DFT results

Compound & Symmetry & Case & Method & Remark & Result \\
\hline
bare Cu(111) slab & - & bis(cyclopentadienyl)ruthenium adsorbed on a full inhibitor layer of 3-hexyne (bound by hexyne → C6H9* + ½ H2; 2.7 per nm²), 1.48 nm² periodic slab model & r²SCAN+rVV10 & - & shortest distance from the molecule's Ru to an inhibitor's H 2.94 Å; height of the precursor's Ru above the undisturbed layer's top heavy atom 2.3 Å; net Bader charge of the adsorbed molecule 0.02 e \\
interstitially incorporated Mg in amorphous Ta50Si20N30 & - & geometry-optimized from the largest cavities, site average & r2SCAN meta-GGA & not checked against measurements; a learned potential made the glass & solution energy (against bulk Mg) 0.80 eV \\
clean bixbyite In2O3(111) surface & - & surface O atom (bonded to H and 3 In; 0.1 Å above the adsorbate-free surface's top heavy atom) beside reacted acetylacetone (enol) (split into C5H7O2 (on In) and H (on O)), at a coverage of 0.56/nm² & HSE06 ΔSCF on r²SCAN+rVV10 geometries & other products may be lower & core-level O 1s binding energy (from the vacuum level of the adsorbate-free surface, calibrated to one measured line) 536.93 eV; core-level O 1s binding-energy shift (relative to the substrate's own line) 2.02 eV \\
a 2-atom Au cluster on bare MgO(100) & - & lowest form found, unreacted with the surface & GGA-PBEsol & the same calculation in r2SCAN+rVV10 missed its lab check & binding energy per atom against isolated adatoms (positive if bound) 1.03 eV; energy to detach one atom as an isolated adatom 2.06 eV; energy per atom relative to the bulk metal 1.53 eV; binding energy per atom against free atoms (positive if bound) 2.20 eV \\
monoclinic HfO2 & P2_1/c & boron replacing hafnium (B_Hf), charge 0, spin 1/2, about C1 symmetry, nucleus: O with 3 Hf at 2.11 to 2.23 Å and 1 O at 2.19 Å, with the most spin & HSE06 hybrid DFT & - & net p spin on the atom (in its PAW sphere) 0.554 electrons \\
erbium-doped wurtzite AlN (16.7% of cation sites) & - & stress-free, single Al40Er8N48 special quasirandom structure, lowest-barrier path found without constraints for polarization reversal in 48 formula units & HSE06 on r²SCAN+rVV10 geometries & not checked against measurements & switching barrier 61.3 meV per formula unit \\
a-Si3N4 surface model with 4.3 NH2 sites and 4.3 NH sites per nm² & - & etch step (*N)3Si(NH2) + HF(g) + H2O(g) → (*N)2SiF(NH2) + *NH + H2O(g) (HF breaking the Si-N back bond, with H2O as the proton's relay), at the silicon atom originally bound to nitrogen at 1.72, 1.75, 1.77 and 1.77 Å, with the 1.77 Å bond being cleaved, 1.16 nm² slab model & r²SCAN+rVV10 & this method missed its lab check on barriers; a lower path may exist; its edge-sharing tetrahedra may be unusually reactive; one patch of a glass that a learned potential made; one site of one small amorphous model; the surface is metastable, as it has a lower form & activation barrier (from the adsorbed state) 1.68 eV; transition-state energy (relative to the separated reactants) 0.27 eV; reverse barrier (from the adsorbed products) 1.97 eV \\
dissociative electron attachment to gas-phase HfCl3(NH2) forming NH2⁻ and HfCl3 & - & - & PBE0-D3(BJ)//ωB97X-D3(BJ) & not checked against measurements & thermochemical threshold energy at 0 K 4.00 eV \\
gas-phase ion-pair dissociation e⁻ + W(O)H2 → W(O)H⁺ + H⁻ + e⁻ & - & - & PBE0-D3(BJ)//ωB97X-D3(BJ) & not checked against measurements & thermochemical threshold energy at 0 K 10.56 eV \\
Ir vacancy in the (311) surface of fcc Ir & - & unreconstructed surface & r2SCAN meta-GGA & this method missed its lab check on pure metals' adatoms & migration barrier (along [0-11]) 1.89 eV; activation energy of diffusion, formation plus migration (along [0-11]) 2.49 eV; migration barrier (across [0-11]) 1.93 eV; activation energy of diffusion, formation plus migration (across [0-11]) 2.53 eV \\
gaseous MoOF2⁺ & - & doublet, cation of: difluorooxomolybdenum & ωB97X-D3(BJ) & - & harmonic wavenumber (mode 1 of 6 in ascending order) 150 cm-1; harmonic wavenumber (mode 2 of 6 in ascending order) 223 cm-1; harmonic wavenumber (mode 3 of 6 in ascending order) 280 cm-1; harmonic wavenumber (mode 4 of 6 in ascending order) 779 cm-1; harmonic wavenumber (mode 5 of 6 in ascending order) 816 cm-1; harmonic wavenumber (mode 6 of 6 in ascending order) 1183 cm-1 \\
Ti-doped InGaZnO4 (R3m, 11.1% of Ga sites substituted, 1.4×10²¹ cm⁻³) & - & crystal with separate Ga and Zn layers, neutral dopants in a periodic supercell, undoped r2SCAN lattice parameters, without SOC & HSE06 on r²SCAN geometries & not checked against measurements & mean energy of the Ti d level in the conduction band (above the valence band edge) 5.00 eV; bottom of the Ti d level in the conduction band (above the valence band edge) 4.75 eV; top of the Ti d level in the conduction band (above the valence band edge) 5.52 eV; filling of the Ti d level in the conduction band 0.0 %; share on Ti of the Ti d level in the conduction band 74 % \\
ZrNiSi & Pnma & after r2SCAN structural relaxation, unit cell with b < a < c & r²SCAN with spin–orbit coupling + Boltzmann transport with a constant mean free path & not checked against measurements & transverse orbital magnetoresistance Δρ/ρ (averaged over three axes, with field times mean free path at 100 T nm) 4.5 %; transverse orbital magnetoresistance Δρ/ρ (averaged over three axes, with field times mean free path at 1000 T nm) 120 %; longitudinal orbital magnetoresistance Δρ/ρ (averaged over three axes, with field times mean free path at 100 T nm) 0.91 %; longitudinal orbital magnetoresistance Δρ/ρ (averaged over three axes, with field times mean free path at 1000 T nm) 11 % \\
TiSi2 & Cmcm & slip on (010) with slip vector [001], interplanar spacing 1.58 Å at the slip plane, lattice parameters a < c < b & PBEsol on r²SCAN geometries & not checked against measurements & unstable stacking fault energy (relaxed only along the normal) 2501 mJ/m² \\
4H-SiC & - & oxygen interstitial defect (O_i), 4H structure, charge state -2, defect density 1e20 cm^-3, orientationally averaged, electron-phonon scattering not included & HSE06 (partly with r²SCAN force constants) + T-matrix and Boltzmann transport & the same calculation in r2SCAN missed its lab check on dopants that give free carriers; the defect's scattering is probably a little low & reduction of the lattice thermal conductivity at 300 K 39 %; added thermal resistivity at 300 K 1.4 m K/kW \\
amorphous ternary oxide containing indium and gallium in a mole ratio of 1 to 1 & - & Ga atom (neighbours O at 1.83, 1.85 and 1.89 Å; H at 1.64 Å; nearest metal In at 3.16 Å; 1.64 Å from the defect) at an O vacancy holding two H (charge 0; as two H on metals; the missing O was bonded to 1 In and 2 Ga; nearest metals Ga at 1.9 Å, Ga at 2.0 Å, In at 2.2 Å, In at 3.5 Å and Ga at 3.7 Å) & r2SCAN meta-GGA & such values missed their lab check; a learned potential made the glass & quadrupole coupling C_Q of ⁷¹Ga -16.1 MHz; field-gradient asymmetry η 0.23 \\
C & Fd-3m & Pt on C's site, charge -1, 3 unpaired electrons, no free-carrier scattering & r²SCAN + T-matrix and Boltzmann transport & this method missed its lab check on dopants that give free carriers; leaves out scattering by the defect's spin or reorientation & threshold defect concentration (lowering the lattice thermal conductivity at 300 K by 10%) 1.3e+18 cm⁻³; threshold defect concentration (lowering the lattice thermal conductivity at 300 K by 50%) 1.7e+19 cm⁻³ \\
crystalline HfI4 & - & structural motif: chains, space group: C2/c, formula units per primitive cell: 4 & rev-vdW-DF2 & the crystal's vibrations may need more k-points & lowest optical phonon wavenumber at Γ 22 cm-1 \\
diamond cubic Si & - & substitutional nitrogen neighboring substitutional gold (N_Si–Au_Si), +1 charge state, S = 1/2, symmetry close to C1 & r²SCAN on HSE06 geometries & - & net spin on all the Au atoms 0.18 electrons; net spin on all the N atoms 0.01 electrons; net spin on all the Si atoms 0.81 electrons \\
isolated Co adatom on a pseudomorphic Ir monolayer on Ru(0001) & - & - & r²SCAN+rVV10 & this method missed its lab check on metal adatoms; the added element's arrangement is assumed & adsorption energy from the free atom (negative if bound) -3.995 eV \\
amorphous InGaZnO_x (In/Ga/Zn molar ratio 1/3/2) & - & Zn atom (neighbours O at 1.89, 1.90 and 1.94 Å; nearest metal Zn at 2.94 Å; 1.88 Å from the defect) at an O vacancy (charge +1; the missing O was bonded to 1 In, 1 Ga and 2 Zn; nearest metals Ga at 1.6 Å, Zn at 1.9 Å, Zn at 2.3 Å, In at 2.7 Å and Ga at 3.5 Å) & LAK on r²SCAN geometries & a learned potential made the glass; this form is never the stable one in HSE06 & net s spin on the atom (in its PAW sphere) 0.003 electrons; net p spin on the atom (in its PAW sphere) 0.019 electrons; net d spin on the atom (in its PAW sphere) 0.021 electrons \\
gas-phase silylation Co(tmeda)Cl2 + Si2H6 → Co(tmeda)(SiH3)Cl + SiH3Cl & - & tmeda: tetramethylethylenediamine & r²SCAN-D4//ωB97X-D3(BJ) & not checked against measurements & reaction enthalpy at 298 K 55.0 kJ/mol \\
atomic F adsorbed on fluorinated α-Al2O3(0001), with 15.3 bridging F per nm² & - & surface coverage 0.73 /nm² & HSE06-D3//r²SCAN+rVV10 & not checked against measurements; the gap nearly closes, so it's sensitive to the cell and method; a bond of the surface opens & adsorption energy (negative if bound) -0.16 eV; adsorption energy (against half a free F2 molecule) 0.62 eV \\
amorphous In-Ga-Zn oxide (In:Ga:Zn = 1:2:1) & - & Ga atom (bonded to 5 O; 2.75 Å from the defect) at interstitial H (charge -1; as H on metal; nearest metals Ga at 1.6 Å, Zn at 2.1 Å, Ga at 2.7 Å, Ga at 3.1 Å and Ga at 3.2 Å) & HSE06 on r²SCAN geometries & such values missed their lab check; a learned potential made the glass; usually not the lowest form at this charge; includes a lasting rearrangement of the glass & quadrupole coupling C_Q of ⁷¹Ga -16.3 MHz \\